ωB97M-V/SMD//B3LYP-D4 predicts that the third transition state in the aqueous cleavage of the Al-O bond of Al(OH)2(H2O)-OSi(OH)3 (a cluster model of a silicate of Al) by HF with H3O⁺ (3 further explicit waters, etchant at 1 mol/L, its parts already together, a path on which the metal first binds the new group; at this point: Al-O breaks) has a Wiberg bond order (WBO) of the aluminum–oxygen bond to the leaving group of 0.15. ωB97M-V/SMD//B3LYP-D4 gives the transition state in the aqueous cleavage of the Al-O bond of [Al(OH)3-OSi(OH)3]⁻ (a cluster model of a silicate of Al) by water (3 further explicit waters, in pure water, hydrolysis; at this point: Al-O breaks) a Wiberg bond order (WBO) of the aluminum–oxygen bond to the leaving group of 0.20, an IAO charge on the central Al atom of 1.46 e and a charge of the departing O atom in the intrinsic atomic orbital basis of -0.86 e.